First-principles data

## an isolated pair of neutral Ne and Tl atoms, lowest electronic state found, head-on collision, by centre-of-mass energy
scalar-relativistic ωB97M-V results
remark: not checked against measurements
closest-approach distance at 300 eV: 0.765 Å
closest-approach distance at 1000 eV: 0.537 Å
closest-approach distance at 3000 eV: 0.3665 Å

## an isolated pair of neutral Br and In atoms, lowest electronic state found, head-on collision, by centre-of-mass energy
scalar-relativistic Hartree-Fock results
remark: not checked against measurements
closest-approach distance at 1 eV: 1.950 Å
closest-approach distance at 3 eV: 1.865 Å
closest-approach distance at 10 eV: 1.685 Å
closest-approach distance at 30 eV: 1.450 Å
closest-approach distance at 100 eV: 1.158 Å
closest-approach distance at 300 eV: 0.915 Å

## Cd + W system (two neutral atoms in free space), lowest state found, head-on (180° c.m. scattering), c.m. energies
scalar-relativistic PBE0 results
remark: not checked against measurements; lacks spin-orbit coupling, which matters here
closest-approach distance at 1 eV: 2.259 Å
closest-approach distance at 3 eV: 2.078 Å
closest-approach distance at 10 eV: 1.810 Å
closest-approach distance at 30 eV: 1.526 Å
closest-approach distance at 100 eV: 1.222 Å

## an isolated pair of neutral N and Tc atoms, lowest electronic state found, head-on collision, by centre-of-mass energy
scalar-relativistic MP2 results
remark: not checked against measurements
closest-approach distance at 1000 eV: 0.4211 Å

## Nb + Ag system (two neutral atoms in free space), lowest state found, head-on (180° c.m. scattering), c.m. energies
scalar-relativistic ωB97M-V results
remark: not checked against measurements
closest-approach distance at 1 eV: 2.065 Å
closest-approach distance at 3 eV: 1.924 Å
closest-approach distance at 10 eV: 1.686 Å
closest-approach distance at 30 eV: 1.433 Å
closest-approach distance at 100 eV: 1.155 Å
closest-approach distance at 300 eV: 0.920 Å

## an isolated pair of neutral Ne and Si atoms, lowest electronic state found, head-on collision, by centre-of-mass energy
scalar-relativistic LDA results
remark: not checked against measurements
closest-approach distance at 1 eV: 1.749 Å
closest-approach distance at 3 eV: 1.495 Å
closest-approach distance at 10 eV: 1.220 Å
closest-approach distance at 30 eV: 0.995 Å
closest-approach distance at 100 eV: 0.769 Å
closest-approach distance at 300 eV: 0.554 Å

## Cs + Ta system (two neutral atoms in free space), lowest state found, head-on (180° c.m. scattering), c.m. energies
scalar-relativistic ωB97M-V results
remark: not checked against measurements
closest-approach distance at 300 eV: 1.014 Å
closest-approach distance at 1000 eV: 0.754 Å
closest-approach distance at 3000 eV: 0.555 Å

## an isolated pair of neutral Zr and Mo atoms, lowest electronic state found, head-on collision, by centre-of-mass energy
scalar-relativistic LDA results
remark: not checked against measurements
closest-approach distance at 1000 eV: 0.659 Å
closest-approach distance at 3000 eV: 0.4697 Å